Within PBE0-D3(BJ), the gas-phase reaction MnCl(CO)5 → Mn(CO)5 + Cl is found to have a d(Mn-Cl) to the leaving ligand in the reactant of 2.352 Å, a total WMBO to the leaving ligand of 0.40, a relaxed force constant (1/compliance constant) of the scissile bond of 160 N/m, a total Bader charge of the departing ligand in the reactant complex of -0.58 e and an electronic dissociation energy to unrelaxed fragments of 313 kJ/mol.